monoclinic MnGa$_{2}$Br$_{2}$Cl$_{6}$ (C2/m, No. 12) | r²SCAN+U+rVV10 shifted to the HSE06 gap | refractive index at 589 nm for light polarized along b: 1.76 | refractive index n for 589 nm light polarised at 8° to the c axis: 1.80 | index of refraction at 589 nm approximately perpendicular to the bc-plane: 1.86